DFT results

[DFT-HSE06] α-quartz GeO2 (space group #152), Hf replacing Ge next to F replacing O (Hf_Ge–F_O): metastable E(+/0) - E_VBM = 4.81 eV, metastable E_CBM - E(+/0) = 0.66 eV